DFT results

Compound  Space group  Case  Method  Remark  Computed band gap [eV]
Hf$_{3}$NbC$_{4}$  Pm$\bar{3}$m, no. 221  -  WC  -  0.00
SnAs$_{2}$Se$_{4}$  -  two-dimensional structure  HSE  doubtful: the step to a band edge, which was taken from another method's bands, may not hold here  0.40